Compound  Symmetry  System  Theory  Remark  Result
pristine Ru(0001)  -  surface Ru atom (bonded to H and 9 Ru; level with the adsorbate-free surface's top heavy atom) beside the adsorbed product of the step SiMe3(NMe2) → SiMe3* + NMe2*, surface coverage 0.99 nm⁻²  RPBE ΔSCF on r2SCAN+rVV10 geometries  its lab check passed, but had no case like this; the product may have lower forms  core-level Ru 3d5/2 binding energy (from the Fermi level, calibrated to one measured line) 279.66 eV; core-level Ru 3d5/2 binding-energy shift (relative to the substrate's own line) -0.33 eV
α-cristobalite SiO2(101) with 4.9 Q³ silanols/nm²  -  surface O atom (bonded to H, and to C of the adsorbate; donating an H bond to O; 0.5 Å above the adsorbate-free surface's top heavy atom) beside reacted HNCO (turned into CH2NO2 (with OH from the slab, on Si)), surface coverage 0.61 nm⁻²  r2SCAN ΔSCF on r2SCAN+rVV10 geometries  its lab check passed, but had no case like this; other products may be lower  core-level O 1s binding energy (from the vacuum level of the adsorbate-free surface, calibrated to one measured line) 539.56 eV; core-level O 1s binding-energy shift (relative to the substrate's own line) 1.59 eV; initial-state part of the O 1s shift (relative to the substrate's own line) 1.19 eV; final-state (screening) part of the O 1s shift (relative to the substrate's own line) 0.40 eV
amorphous oxide of In and Zn in the atomic ratio 1:5  -  O atom (bonded to 1 In and 3 Zn; to 1 In and 2 Zn without the defect; 3.61 Å from the defect) at interstitial H (charge -1; as a hydroxyl; nearest metals Zn at 2.4 Å, Zn at 2.5 Å, In at 2.6 Å, Zn at 2.7 Å and In at 2.9 Å)  DFT (r2SCAN)  not checked against measurements; a learned potential made the glass; it may ionize in a larger cell; metals trap two of the electrons, and in HSE06 such forms are almost never as stable as charge +1; without the cell's charged background, about 0.2 eV higher per unit of positive charge; with the core hole its sign may differ  initial-state O 1s binding-energy shift (relative to its element's mean in the defect-free film) -0.63 eV; initial-state O 1s binding-energy shift (relative to the same atom without the defect) 0.12 eV
GaInO4Zn  No. 160  cerium incorporated on the indium sublattice, μi = μi(pure element) for every species  rev-vdW-DF2 with HSE06 band edges  not checked against measurements  formation energy with Fermi level in mid gap -5.14 eV; most stable charge with Fermi level in mid gap 1 e
amorphous oxide of Ga and Zn in the atomic ratio 1:2  -  O atom (bonded to 1 Ga and 3 Zn; 3.32 Å from the defect) at an O vacancy (charge +2; the missing O was bonded to 2 Ga and 2 Zn; nearest metals Ga at 2.1 Å, Zn at 2.4 Å, Zn at 2.8 Å, Ga at 3.0 Å and Zn at 3.4 Å)  LAK on r2SCAN geometries  such values missed their lab check; a learned potential made the glass; includes a lasting rearrangement of the glass  quadrupole coupling C_Q of ¹⁷O 2.25 MHz
Si(100)-(2×1), with one F on each dimer atom  -  one impact of a neutral 35 eV Ar atom, incident along the normal, aimed at a point 0.1 Å from the highest Si atom, on a line that passes 0.59 Å from F 1.5 Å above the top and 0.10 Å from Si at the top, slab at 0 K  r2SCAN molecular dynamics  one trajectory, not a mean  greatest depth of the Ar (below the host's highest atom, negative above it) -0.67 Å; closest approach of the projectile to any F atom 1.49 Å; closest approach of the projectile to any Si atom 2.04 Å; greatest recoil energy of any of the slab's Si atoms 10.79 eV; greatest recoil energy of any of the slab's F atoms 20.27 eV
N(CH3)2 adlayer on the Si-terminated HfSi(210) surface (b < c < a)  -  1.07 nm² of surface per periodic cell  optB88-vdW//rev-vdW-DF2  not checked against measurements; the surface itself rearranges; a forced packing, past saturation  mean formation energy per adsorbate (7.5 per nm², against CH4(g), NH3(g) and H2(g)) 2.38 eV
ferroelectric orthorhombic HfO2  -  complex formed by the oxygen vacancy and the oxygen vacancy, charge +1, spin 1/2, on the O site with 3 Hf at a mean 2.10 Å and the O site with 4 Hf at a mean 2.18 Å, about C1 symmetry, nucleus: Hf with 6 O at 2.04 to 2.22 Å, 6.5 Å from the atom with the most spin  DD-PBE0 on HSE06 geometries  hardly checked against measurements for such a metal; the electron may be partly the host's own; the orbital term is left out, and may be large; the isotropic part lacks core polarization  isotropic ¹⁷⁷Hf hyperfine coupling a 47.4 MHz; axial ¹⁷⁷Hf hyperfine coupling b (A∥ = a + 2b) 5.39 MHz
substrate-free Hf0.5Zr0.5O2 film 6 cation layers thick, cut parallel to the (001) plane of the tetragonal P42/nmc crystal  -  indexed using lattice parameters 3.6, 3.6 and 5.2 Å, alternating planes of hafnium and zirconium, uptake of 2 HF per 26 Å² cell on each face  r2SCAN+rVV10  not checked against measurements; it may have no barrier to the lower form; only metastable  mean bond length in cation layer 1 (counted from the surface, mean of both faces) 2.112 Å; mean bond length in cation layer 2 (counted from the surface, mean of both faces) 2.154 Å; mean bond length in cation layer 3 (counted from the surface, mean of both faces) 2.163 Å
H-transfer step from adsorbed HCOOH to the Mo(110) surface, HCOOH* → HCOO* + H*  -  -  harmonic transition-state theory on r2SCAN+rVV10//rev-vdW-DF2  the same calculation in rev-vdW-DF2 missed its lab check on barriers  log10 of the forward rate constant in s⁻¹ (200 °C) 8.3; log10 of the forward rate constant in s⁻¹ (300 °C) 9.1; log10 of the forward rate constant in s⁻¹ (400 °C) 9.8; log10 of the backward rate constant in s⁻¹ (300 °C, per site at unit coverages) -2.6; log10 of the reaction probability per collision from the gas (300 °C) 0.0
gaseous V(O)Me  -  name: methyloxovanadium  ωB97M-V//ωB97X-D3(BJ)  the singlet is spin-contaminated, so the true gap is probably about twice this  electronic energy of the singlet relative to the triplet 0.39 eV
amorphous mixed oxide of indium, gallium and zinc in the atomic proportions 1:2:1  -  O atom (of a hydroxyl; neighbours Ga at 2.05 Å (which has 4 O), Zn at 2.07 Å (4 O), In at 2.28 Å (5 O); H at 0.970 Å; 0.97 Å from the defect) at interstitial H (charge -1; as a hydroxyl; nearest metals Ga at 2.3 Å, Zn at 2.3 Å, In at 2.6 Å, Ga at 2.8 Å and Ga at 3.0 Å)  DFT (r2SCAN)  not checked against measurements; a learned potential made the glass; it may ionize in a larger cell; metals trap two of the electrons, and in HSE06 such forms are almost never as stable as charge +1; without the cell's charged background, about 0.2 eV higher per unit of positive charge; with the core hole its sign may differ  initial-state O 1s binding-energy shift (relative to its element's mean in the defect-free film) 1.28 eV; initial-state O 1s binding-energy shift (relative to the same atom without the defect) 1.40 eV
gas-phase dissociative ionization e⁻ + ZrCl3(OtBu) → ZrCl2(OtBu) + Cl⁺ + 2 e⁻  -  -  PBE0-D3(BJ)//ωB97X-D3(BJ)  not checked against measurements  thermochemical threshold energy at 0 K 17.96 eV
Nb2O5 glass  -  one Ar atom, at the migration bottleneck of one glass model, inside a ring with 7 Nb and 7 O members, centred 1.86 Å from the nearest atom before gas insertion, tightest contact 2.46 Å from guest Ar to host O  r2SCAN on r2SCAN+rVV10 geometries  not checked against measurements; a learned potential made the glass; bonds of the glass change  barrier to permeation (highest point of the easiest path through the glass, relative to the free gas) 2.58 eV; barrier to diffusion (highest point of the easiest path through the glass, relative to the lowest site) 2.51 eV
the reaction Al(acac)Cl* → Al(acac)* + Cl* on Al/Co-terminated CoAl(110)  -  acac: acetylacetonate  rev-vdW-DF2  this method missed its lab check; the program warned about an electronic state  activation barrier from the adsorbed reactant 0.45 eV
Zn at the Σ17 (410)[001] symmetric tilt grain boundary in fcc Cu  -  on Cu sites, solute coverage 3.79 atoms/nm²  DFT (r2SCAN)  -  shortest Zn-Cu distance 2.59 Å; Bader charge of the Zn solute 0.33 e; expansion normal to the boundary, relative to the clean one 0.06 Å